compound	functional	remark	thermodynamic threshold (T = 0 K) [eV]
the gas-phase ion-pair formation e⁻ + WBr3 → WBr2⁺ + Br⁻ + e⁻	B2GP-PLYP-D3(BJ)//ωB97X-D3(BJ)	not checked against measurements	8.44
gas-phase dissociative ionization e⁻ + Si(OEt)2 → Si(OEt)⁺ + OEt + 2 e⁻	B2GP-PLYP-D3(BJ)//ωB97X-D3(BJ)	not checked against measurements; a structure keeps a stray imaginary mode	10.78